Computed values

Q: What does r2SCAN's bands fitted to HSE06's (with spin-orbit coupling) give for Al2Te2Se (Cc) (temperature: 600, bands: hse06, doping: 19)?
A: The bandgap of the input band structure (HSE06 with spin-orbit coupling, negative if the bands overlap) is 2.69 eV.

Task: estimate the HSE06 with independent particles, at long wavelengths result for CuS<sub>4</sub>TlY<sub>2</sub> (Cmcm, orthorhombic).
Answer: HSE06 independent-particle birefringence in the long-wavelength limit 0.034 and HSE06 independent-particle refractive index in the long-wavelength limit 2.51